With HISS, we obtain for rhombohedral RbScS$_2$ [R$\bar{3}$m] a calculated smallest direct gap of 4.240 eV.
Calculations on the (100) surface of LaTl5S4 [C2/m] (16.6 Å film) with GW (G0W0@PBEsol) yield a calculated smallest direct gap of 2.138 eV.
With MS-PBEl, we obtain for the (001) surface of CaV2O6 [C2/c] (8.3 Å film) a calculated smallest direct gap of 3.017 eV.
With HSE06, we obtain for orthorhombic TlCNS [Pbcm] a calculated smallest direct gap of 3.081 eV.
Calculations on a (010)-oriented monoclinic Ba$_2$CaAg$_2$S$_4$ surface [C2/m] (8.1 Å film) with HSE06 yield a calculated smallest direct gap of 1.896 eV.
With LAK, we obtain for a sheet of ZrSnS4 [Pmc21] (2 layers) a calculated smallest direct gap of 1.626 eV.
Calculations on trigonal KRhSe$_2$ [P$\bar{3}$m1] with GW (G0W0@PBEsol) yield a calculated smallest direct gap of 1.450 eV.
With HSE06+D3, we obtain for an ultrathin sheet of monoclinic Sb$_2$AsS$_2$ [C2/m] (2 layers) a calculated smallest direct gap of 1.469 eV.
With HSE06+D3, we obtain for a sheet of Hf2TiS5Se [Cm] (2 layers) a calculated smallest direct gap of 1.313 eV.
Calculations on orthorhombic Ca$_2$SnTe$_3$ [Immm] with r2SCAN-L yield a calculated smallest direct gap of 1.398 eV.
Calculations on a (100)-oriented monoclinic KLiZnTe$_2$ surface [C2/m] (12.0 Å film) with HSE12 yield a calculated smallest direct gap of 2.641 eV.
Calculations on an ultrathin sheet of triclinic HgVO$_3$ [P$\bar{1}$] (2 layers) with N12-SX yield a calculated smallest direct gap of 3.156 eV.
Calculations on a (110) surface slab of ZrO$_2$ (about 7 Å thick, with W for the outermost Zr) with WC yield a calculated smallest direct gap of 0.386 eV.
With HSE12s, we obtain for InPO4 [I-4] a calculated smallest direct gap of 6.005 eV.
With PBEsol, we obtain for a (100)-oriented triclinic Ca$_2$CrN$_3$ surface [P$\bar{1}$] (9.4 Å film) a calculated smallest direct gap of 0.815 eV.
Calculations on a (100)-oriented tetragonal K$_2$NaNbSe$_4$ surface [I$\bar{4}$2m] (4.0 Å film) with HISS yield a calculated smallest direct gap of 3.086 eV.